compound	symmetry	system	functional	remark	result
BaCaHf2O6	Imm2	substitutional nitrogen impurity at the oxygen site (site 2 of 3), 1 out of 18	hybrid DFT (HSE06)	-	substitution energy E_sub 5.59 eV
gamma-tellurium dioxide	P2_12_12_1	substitutional phosphorus impurity at the oxygen site (next to 1 Te), dopant: P, 6.25%	DFT (r2SCAN)	-	cell parameter a 4.502 Å; cell parameter along the b axis 4.992 Å; c 8.964 Å; mean shortest interatomic distance from the doping site 2.448 Å; relative change in volume per atom 5.890 %
lithium sulphide(11-20) slab	P6_3/mmc	slab thickness = 5.8 Å	DFT (r2SCAN)	doubtful	separation of the closest pair of atoms 2.168 Å
Sc3Si(100) slab	Pnma	slab thickness = 10.7 Å	hybrid DFT (HSE06)	-	density of states N(E) averaged over approximately E_F ± 0.2 eV 0.733 states/eV per atom
AuCu2(110) slab	I4/mmm	slab thickness = 6.5 Å	r2SCAN+SOC	-	density of states N(E) averaged over approximately E_F ± 0.2 eV 0.270 states/eV per atom
lithium orthoniobate	P2/c	substitutional lead impurity at the lithium site (site 2 of 3), 1 out of 12	TM	doubtful: it includes the strain energy of another functional's geometry	substitution energy E_sub 5.98 eV
CrPt5P	P4/mmm	-	DFT (r2SCAN)	-	cell parameter a 3.902 Å; c 6.931 Å
Au2Cu2Sn	P4/mbm	neutral Au vacancy, 30-atom cell	r2SCAN+SOC	-	density of states N(E) averaged over approximately E_F ± 0.4 eV 0.276 states/eV per atom